Calculated properties

When KBOS (P6̄) is calculated with DFT-LDA, the average volume per atom is 22 Å^3/atom.
We ran r²SCAN+rVV10 on Te₇O₁₂F₄ (P1) and found that its density is 5.34 g cm⁻³, its energy above the lowest-energy combination of other phases is 49 meV/atom and its E_coh is 3.75 eV atom⁻¹.
When BeZnH₄ (C222₁) is calculated with r²SCAN+rVV10, the magnetization M is 0.0 μB/atom.
When CsYTe₂ (P3m1) is calculated with perturbation theory for the dielectric response (r²SCAN), the high-frequency relative permittivity used in polaron modelling is 5.83.
We ran r²SCAN+rVV10 on Na2SnSe3 (P21/c) and found that its density is 4.07 g cm⁻³, its energy above the lowest-energy combination of other phases is 28 meV/atom and its E_coh is 3.23 eV atom⁻¹. Measurements on Na2SnSe3 (monoclinic) find a density of 3.92 g/cm³ (experimental density).
When SrNiCuSi (R3m) is calculated with r²SCAN, the density is 5.23 g cm⁻³, the energy above the lowest-energy combination of other phases is 5 meV/atom, the E_coh is 4.16 eV atom⁻¹ and the DOS(E_F) is 0.41 per eV per atom.
We ran r²SCAN on ScTc (Pmma) and found that its highest magnetic moment on any atom is 0.78 μ_B, its net magnetization is 0.00 T, its magnitude of the spin polarization at the Fermi level is 0.0 % and its E(lowest non-FM order) − E(FM) is -16 meV per magnetic atom.
When CaBiI (P4/nmm) is calculated with r²SCAN, for the best-conducting or the mean polarisation, the lowest plasmon energy (best-conducting or mean polarization) is 2.45 eV.
We ran HSE on CuZnAs (F-43m) and found that its calculated smallest valence-to-conduction band separation at the same k-point is 0.12 eV, its density is 6.63 g cm⁻³ and its energy above the lowest-energy combination of other phases is 39 meV/atom.
We ran r²SCAN on Li2In3 (C2/m) and found that its magnetization M is 0.0 μB/atom.
We ran r²SCAN+rVV10 on RbBr₃ (C2/m) and found that its magnetization M is 0.0 μB/atom.
We ran r²SCAN on Heusler TiMnCo₂ and found that its formation enthalpy is -0.4 eV atom⁻¹.